GeSi2N4 (P21/m) (+1% biaxial strain in the (001) plane) was studied in HSE06@PBE, where its theoretical smallest direct gap equals 5.525 eV.
GeSb2Te4 (I-4m2) was studied in r2SCAN, where its volume equals 31.8 Å³/atom.